Computed values

Within DFT-r2SCAN, an O atom (bonded to 1 In and 2 Ga; 2.93 Å from the defect) at an O vacancy holding one H (charge -1; as H on metal; the missing O was bonded to 2 In and 1 Zn; nearest metals In at 2.1 Å, In at 2.1 Å, Zn at 2.2 Å, Zn at 2.7 Å and Zn at 3.6 Å) in amorphous InGaZnO4 of low density (4.75 g/cm³) (remark: not checked against measurements; a learned potential made the glass; metals trap two of the electrons, and in HSE06 such forms are almost never as stable as charge +1; without the cell's charged background, about 0.2 eV higher per unit of positive charge; with the core hole its sign may differ) is found to have an O 1s binding energy shift without final-state effects, relative to the O average in the defect-free film of 0.42 eV and an initial-state O 1s core-level shift (CLS) from the same atom's binding energy in the pristine structure of -0.12 eV.